Calculated properties

1. MgZrF6 [Imma]: r2SCAN formation energy -3.88 eV per atom
2. aluminum arsenite [R-3]: PBE density 3.30 g/cm³, energy above competing phases -3 meV/atom, cohesive energy 5.25 eV/atom
3. CaAl2Si2-type As2BaMg2 [P-3m1]: PBE density 4.07 g/cm³, energy above competing phases -119 meV/atom, cohesive energy 3.13 eV/atom
4. Ba4CaCdBi4 [I222]: r2SCAN+rVV10 shear modulus 13 GPa, Young's modulus 34 GPa
5. MnICl [Pmm2]: r2SCAN+U formation energy -1.17 eV per atom
6. CuRb2Se4V [Fddd]: PBE formation energy -0.91 eV per atom
7. AgMgAlF6 [P42/mmc]: r2SCAN volume 12.1 Å³ per atom
8. ordered Fe3Ga0.5Al0.5 [P4/mmm]: r2SCAN volume 12.1 Å³ per atom
9. BiLi2Tl [Fm-3m]: PBE volume 23.1 Å³ per atom
10. Ag2F8V [P-1]: r2SCAN+U density 4.21 g/cm³, energy above competing phases 60 meV/atom, states at Fermi level 0.10 per eV per atom
11. K2PtSb2 [Cmmm]: r2SCAN theoretical band gap 0.00 eV
12. MgPdF6 [R-3]: r2SCAN+rVV10 density 4.38 g/cm³, energy above competing phases -68 meV/atom, cohesive energy 3.84 eV/atom; vs measured: density = 4.21 g/cm³ (LiSbF6 type, X-ray)
13. ZrIBr [P-3m1]: r2SCAN+rVV10 volume 27.8 Å³ per atom
14. AsCuMg [P4mm]: r2SCAN magnetic moment 0.00 μB per atom
15. VI2 [Fd-3m]: r2SCAN+U+rVV10 largest atomic moment 2.71 μB, magnetisation 0.00 T, lead of parallel spins over the best other order -1 meV per magnetic atom
16. I6LaNa3 [R3]: r2SCAN volume 40.9 Å³ per atom
17. Cr2FeKO8 [C2/m]: r2SCAN+U largest atomic moment 3.99 μB, magnetisation 0.00 T, lead of parallel spins over the best other order -7 meV per magnetic atom
18. FeO6RuSr2 [P4/mmm]: r2SCAN+U volume 12.2 Å³ per atom
19. LiMnGe2O6 [C2/c]: r2SCAN+U density 4.69 g/cm³, energy above competing phases 22 meV/atom
20. Hf3Ni4Si4 [Immm]: r2SCAN density 9.63 g/cm³, energy above competing phases -24 meV/atom, cohesive energy 6.00 eV/atom, states at Fermi level 0.22 per eV per atom
21. Na2AgF4 [P21/c]: r2SCAN (remark: the magnetic order is undecided) magnetic moment 0.14 μB per atom
22. Cl6CoTl3 [R-3]: r2SCAN+U formation energy -1.04 eV per atom
23. 1T-hafnium ditelluride: r2SCAN+rVV10 depth of a free layer's highest filled level below the vacuum's 4.82 eV, step in the vacuum level across a free layer 0.00 eV, theoretical excess of a free layer's band gap over the crystal's 0.00 eV, net moment of a free layer 0 μB per nm², exfoliation energy 19.9 meV/Å²
24. B6S [R-3m]: r2SCAN formation energy -0.28 eV per atom
25. Be2CoPd2 [I4/mmm]: r2SCAN formation energy -0.34 eV per atom
26. Fe3Ir [Pm-3m]: r2SCAN volume 13.1 Å³ per atom
27. I4MgSr [P2/m]: HSE06+D3 volume 37.4 Å³ per atom
28. Sb2SnTe6Tl2 [P-3]: r2SCAN+rVV10 magnetic moment 0.00 μB per atom
29. ClMoS [P-1], gap: HSE06, wavelength: 589, thickness: 500: r2SCAN with independent particles and HSE06's gap electronic permittivity by independent particles 9.86
30. BeSiY [I4_1md]: r2SCAN formation energy -0.69 eV per atom
31. CsLiMoP2 [I-4m2]: HSE06 theoretical band gap 0.00 eV
32. MgNi9Ta2 [R-3m]: r2SCAN volume 11.8 Å³ per atom